Calculated properties

ordered Mg$_{0.5}$Cd$_{0.5}$GeO$_{3}$ (space group R3, no. 146) by SCAN (remark: doubtful: it includes the strain energy of another functional's geometry) → energy of mixing from CdGeO3 and MgGeO3 in the R-3 structure 17.44 meV/atom